Simulation summary

[optB88-vdW//rev-vdW-DF2] Cu(111)-mediated cleavage SiH3N(C(CH3)(NCH(CH3)2))(CH(CH3)2)_ads → iPr-amd_ads + SiH3_ads, iPr-amd: N,N'-diisopropylacetamidinate (remark: not checked against measurements; a lower, chelated state may have been missed): reaction energy E_rxn, non-interacting separate adsorbates = -0.16 eV
[rev-vdW-DF2 on r²SCAN+rVV10 geometries] Hf2Si2O5N2 glass, reaction Si-O + HBr → Si-Br + H-O of one molecule with one Si-O bond, at one 1.68 Å bond picked as typical, with the attacked Si bonded to 2 O and 2 N, and the leaving O to 1 Si and 2 Hf at angles of 92° and 127° to the bond (remark: the same calculation in r2SCAN+rVV10 missed its lab check on reaction energies; a learned potential made the glass; other bonds change too; the search is unsure in glasses with a metal; the molecule falls apart with no barrier; the attacked bond doesn't fully break): Δ_rE relative to the infinitely separated molecule and glass, negative if exoergic = 1.00 eV
[RPBE//rev-vdW-DF2] surface decomposition of AlH2F* to AlHF* + H* on the Al termination of Ni2Al3(10-11) (remark: this method puts whole depositions too far uphill): reaction energy E_rxn, non-interacting separate adsorbates = -0.08 eV
[rev-vdW-DF2] dissociation of adsorbed HCOOH into adsorbed CHOH and O on PF3-precovered Rh(111) (3.0 PF3 per nm²), 1.01 nm² cell (remark: not checked against measurements; an adsorbed state may be short-lived): reaction energy E_rxn, non-interacting separate adsorbates = 0.25 eV
[optB88-vdW//rev-vdW-DF2] cyclo[CCCH2CH2CCHCH2CH]* → cyclo[CCCH2CH2CCCH2CH]* + H* on Ir(100) (remark: not checked against measurements): reaction energy E_rxn, non-interacting separate adsorbates = -0.48 eV
[r²SCAN+rVV10] α-cristobalite SiO2(101) with 4.9 single silanols per nm², reaction Mg-O-H* + SiH3(NiPr2) → Mg-O-SiH3* + HNiPr2 (next cycle's ligand exchange; following O-H* + MgCp2 → O-Mg(C5H5)* + CpH and then O-Mg(C5H5)* + H2O → O-Mg(OH)* + CpH; the grafted Mg is bonded to two O and one OH of the surface), 1.63 nm² cell (remark: not checked against measurements; the by-product is still bonded; the reference surface relaxed to a lower form; the starting fragment isn't quite the equation's; the surface rearranged as it relaxed): pre-desorption reaction energy E_rxn (vs. separated reactants) = -0.72 eV, desorption energy of the gas-phase product = 0.11 eV
[optB88-vdW//rev-vdW-DF2] decomposition of *CH3OH to *CH3 and *OH on N(CH3)2-modified Mo(321) (N(CH3)2 coverage 3.6 nm⁻²), 1.11 nm² cell (remark: not checked against measurements): reaction energy E_rxn, non-interacting separate adsorbates = -2.07 eV
[RPBE//rev-vdW-DF2] decomposition of surface-bound CH3CCH to surface-bound CH3CC and hydrogen adatom on W(110) (remark: not checked against measurements): reaction energy E_rxn, non-interacting separate adsorbates = -0.02 eV
[HSE06-D3(BJ)//r²SCAN+rVV10] amorphous Si3N4 surface terminated with 4.3 NH2 and 4.3 NH per nm², etch step (*N)3SiF + HF(g) → (*N)2SiF2 + *NH (HF breaking the Si-N back bond, with a neighbouring group of the surface as the proton's relay), at the Si that starts bonded to F at 1.61, N at 1.74, N at 1.74 and N at 1.75 Å, whose 1.74 Å bond breaks, 1.16 nm² cell (remark: not checked against measurements; its edge-sharing tetrahedra may be unusually reactive; one patch of a glass that a learned potential made; one site of one small amorphous model; the surface is metastable, as it has a lower form): product energy minus the sum of the isolated reactant energies = -1.06 eV
[RPBE//rev-vdW-DF2] reaction Zr(cyclo[CCHCHCHCH])Cl3* → ZrCl3* + cyclo[CCHCHCHCH]* on Al-terminated D023-ZrAl3(110) (remark: this method puts whole depositions too far uphill): reaction energy E_rxn, non-interacting separate adsorbates = 0.67 eV
[RPBE//rev-vdW-DF2] CH3CHCHC(CH3)O(ads) → CH3CCHC(CH3)O(ads) + H(ads) on Al/Cu-terminated θ-CuAl2(101) (remark: not checked against measurements; the surface itself rearranges): reaction energy E_rxn, non-interacting separate adsorbates = 0.84 eV
[optB88-vdW//rev-vdW-DF2] decomposition of surface-bound Ti(C6H6) to Ti* and C6H6* on Si/Ti-terminated Ti5Si3 (0001) (remark: this method puts whole depositions too far uphill; the program warned about an electronic state): reaction energy E_rxn, non-interacting separate adsorbates = 0.41 eV
[optB88-vdW//rev-vdW-DF2] acac ligand loss from Zn(acac)* to give Zn* + acac* on Pt(111), acac: acetylacetonate (remark: this method puts whole depositions too far uphill): reaction energy E_rxn, non-interacting separate adsorbates = 0.89 eV
[r²SCAN+rVV10//rev-vdW-DF2] elementary step SiH2Cl2* → SiHCl2* + H* on CoSi2(111) (Si termination) with CO pre-adsorbed at 3.6 per nm², 1.12 nm² cell (remark: not checked against measurements): reaction energy E_rxn, non-interacting separate adsorbates = -0.58 eV
[rev-vdW-DF2] HCOOH(a) → COOH(a) + H(a) on Ru(10-15) precovered with 0.6 p-cymene/nm², 1.69 nm² cell, cymene: p-cymene (remark: not checked against measurements; an adsorbed state may be short-lived; the search may have missed a lower arrangement of the layer): reaction energy E_rxn, non-interacting separate adsorbates = -0.60 eV
[rev-vdW-DF2] reaction OH* → H* + O* on Al/Cu-terminated η2-CuAl(001) (axes b < c < a) (remark: not checked against measurements): reaction energy E_rxn, non-interacting separate adsorbates = -0.05 eV
[r²SCAN+rVV10//rev-vdW-DF2] surface reaction cyclo[CH(SiH)CHCHCHCH]* -> cyclo[CH(Si)CHCHCHCH]* + H* on the (131) face of C54 TiSi2, Si/Ti-terminated, in the a < b < c setting (remark: not checked against measurements): reaction energy E_rxn, non-interacting separate adsorbates = 0.01 eV
[RPBE//rev-vdW-DF2] elementary step SiH2I2* → SiHI2* + H* on NbSi2(10-12) (Si termination) with CH3 pre-adsorbed at 7.8 per nm², 1.53 nm² cell (remark: not checked against measurements; the surface itself rearranges; an adsorbed state may be short-lived; it may split as it lands; the layer rearranges into a higher form than its reference, and a lower one may exist; an adsorbate has partly split; may include a further rebuilding of the surface): reaction energy E_rxn, non-interacting separate adsorbates = 0.67 eV
[r²SCAN+rVV10] 3C-SiC(001)-2×1, otherwise covered with H, reaction N2(g) → N2* (addition to dangling bonds; one N atom bonds to each site) at the two atoms of one dimer (bare Si and bare Si), 1.52 nm² cell (remark: not checked against measurements): reaction energy with the separated reactants as the zero of energy, to the product = 0.40 eV
[r²SCAN+rVV10//rev-vdW-DF2] reaction H2O* + O* → 2 OH* on Al/Rh-terminated RhAl(110) precovered with 6.9 Al(CH3) per nm², 1.01 nm² cell (remark: not checked against measurements; an adsorbed state may be short-lived; the surface itself rearranges; the layer rearranges into a higher form than its reference, and a lower one may exist): reaction energy E_rxn, non-interacting separate adsorbates = -0.39 eV
[r²SCAN+rVV10//rev-vdW-DF2] CH2NH2(ads) → CHNH2(ads) + H(ads) on NiSi(010) (Ni/Si termination, b < a < c) (remark: not checked against measurements): reaction energy E_rxn, non-interacting separate adsorbates = 0.24 eV
[rev-vdW-DF2//r²SCAN+rVV10] hydroxylated Al2O3(0001) of the α phase, with 15.3 bridging OH groups per nm², reaction O-H* + O-Ta(NMe2)4* → (O)2Ta(NMe2)3* + HNMe2 (later ligand exchange; following O-H* + Ta(NMe2)5 → O-Ta(NMe2)4* + HNMe2; the grafted Ta is bonded to one O of the surface), 1.37 nm² cell (remark: not checked against measurements): energy of the separated products relative to the initial state = -0.44 eV, reaction energy, separated-product limit, at the best site found = -0.69 eV, E_adsorbed products − E_reactants, before desorption = -0.73 eV, desorption energy of the gas-phase product = 0.28 eV
[r²SCAN on r²SCAN+rVV10 geometries] GeSe glass, reaction Ge-Se + H2 → Ge-H + H-Se of one molecule with one Ge-Se bond, at one 2.48 Å bond picked for a low transition state, with the attacked Ge bonded to 2 Se and 2 Ge, and the leaving Se to 2 Ge at an angle of 86° to the bond (remark: the same calculation in r2SCAN+rVV10 missed its lab check on reaction energies; a learned potential made the glass; other bonds change too): Δ_rE relative to the infinitely separated molecule and glass, negative if exoergic = 0.47 eV
[rev-vdW-DF2] [CH3][N]1[Si]2[N]([CH3])[C]12[CH3]* → cyclo[C(CH3)N(CH3)SiN(CH3)]* over Ni(111) (remark: not checked against measurements): reaction energy E_rxn, non-interacting separate adsorbates = 0.43 eV